Calculated properties

Q: What does r2SCAN give for an Ag-on-Ni substitution (Ag_Ni) in Hf₂PtNiGe₂ [P4̄m2] (1 in every 4 substituted) (remark: doubtful)?
A: The cell spin magnetic moment is 0.144 Bohr magnetons and the maximum local spin moment is 0.017 Bohr magnetons.

Q: What does WC give for Co₃Cu [P6̄m2]?
A: The electronic DOS in a window of about ±0.4 eV centered on the Fermi energy is 0.978 states/eV per atom, the spin polarisation of the electronic states near the Fermi level is -59.16 % and the maximum local spin moment is 1.648 Bohr magnetons.

Q: What does HSEsol give for a neutral vacancy on the Si sublattice (V_Si) in ScInSi₂O₇ [C2] (33 atoms/cell)?
A: The computed largest energy gap near the Fermi level is 2.321 eV, the computed E_gap (HOMO-LUMO) is 1.758 eV, the cell spin magnetic moment is 4 Bohr magnetons and the maximum local spin moment is 1.026 Bohr magnetons.

Task: estimate the PET-OMat-S (machine-learned potential) result for a Hf-on-Sc substitution (Hf_Sc) in B1 ScN (1 in every 16 substituted).
Answer: substitution energy -0.63 eV

Q: What does PBEsol give for the (110) surface of delta-TiH2 [Fm-3m] (6.2 Å film)?
A: The electronic DOS in a window of about ±0.2 eV centered on the Fermi energy is 0.622 states/eV per atom.

Q: What does PBE give for Cu substituting for Ni in K2NiF4 [I4/mmm] (1 in 4)?
A: The cell spin magnetic moment is 1.001 Bohr magnetons and the maximum local spin moment is 1.590 Bohr magnetons.

Q: What does non-SCC DFTB+LJ (tight binding) give for a wurtzite BN(112̄0) slab (11.5 Å thick)?
A: The surface energy γ is 1.49 J m⁻².

Task: estimate the PET-OMat-S (machine-learned potential) result for Ga₄AlP₂As₃ [R3m].
Answer: elastic constant C44 37.26 GPa, polycrystalline Poisson's ratio ν (Hill average) 0.239, Vickers hardness (empirical model) 6.340 GPa, longitudinal acoustic velocity (polycrystalline average) 5.301 km s⁻¹, polycrystalline transverse sound velocity 3.103 km s⁻¹ and Debye temperature from elastic constants 362.5 K

Task: estimate the PET-OMat-S+D3(BJ) (machine-learned potential) result for a CuZn₂As₂O₈(001) slab [P1̄] (6.3 Å thick).
Answer: surface energy γ 0.43 J m⁻²

Task: estimate the LDA result for a Hg₂ZnS₂Se(112̄0) slab [P3m1] (8.3 Å thick).
Answer: electron affinity 4.99 eV

Q: What does PBE give for In₂GaAl₂P₅ [Cm]?
A: The me* is 0.12 m0.

Task: estimate the revPBE result for a 2D sheet of Ta₃Se₄S₂.
Answer: electronic DOS in a window of about ±0.4 eV centered on the Fermi energy 0.443 states/eV per atom

Q: What does r2SCAN give for Bi₂FeAlO₆ [R3] (remark: not the ground state)?
A: The computed largest energy gap near the Fermi level is 1.734 eV and the computed E_gap (HOMO-LUMO) is 1.734 eV.

Q: What does RPBE give for a SiO₂(100) slab [P2₁] (13.1 Å thick)?
A: The ionisation energy is 6.35 eV.
In experiments on SiO2 (amorphous), the ionisation energy is 9.4 eV.

Q: What does PBEsol give for the (10-10) surface of Cr2GaC MAX phase [P63/mmc] (7.4 Å film)?
A: The avg. NN distance rNN is 2.085 Å, the distance between the top and bottom atomic planes of the slab is 6.420 Å and the shortest nearest-neighbor distance is 1.917 Å.

Task: estimate the PBE0 result for InAl₃N₄ [Cm].
Answer: computed largest energy gap near the Fermi level 4.261 eV and computed E_gap (HOMO-LUMO) 4.261 eV

Q: What does HSE06@PBE give for α-AlF3 [R-3c]?
A: The computed largest energy gap near the Fermi level is 10.29 eV and the computed E_gap (HOMO-LUMO) is 10.29 eV.
In the lab, it shows a band gap of 11.0 eV (approximate value).

Task: estimate the PBE result for Hf₄AgZnAl₂Ga₄ [P1̄].
Answer: computed band-gap energy 0.00 eV

Task: estimate the PBE result for a Cu-on-Mg substitution (Cu_Mg) in MgF₂ [Imma] (1 in every 8 substituted).
Answer: substitution energy 6.31 eV

Q: What does rev-vdW-DF2 give for a 2D sheet of Sn₃Ge₅S₄Se₄ [Pm] (2L) (remark: doubtful)?
A: The electron affinity is 4.52 eV.

Task: estimate the PBE result for Zn substituting for B in In2BPAs2 [I-4m2] (1 in 5).
Answer: substitution energy -2.38 eV

Q: What does PET-MAD-S 1.6 (machine-learned potential) give for LaYSi [I4/mmm]?
A: The cell volume per atom is 27.8 Å³ per atom.

Task: estimate the PBE result for SnPt2Se6 [C2/m] (remark: doubtful).
Answer: electronic DOS in a window of about ±0.2 eV centered on the Fermi energy 0.119 states/eV per atom

Task: estimate the PBE+D3(BJ) result for the (100) surface of MgZn5O6 [C2] (9.7 Å film) (remark: doubtful: it includes the strain energy of another functional's geometry).
Answer: surface energy γ 1.27 J m⁻²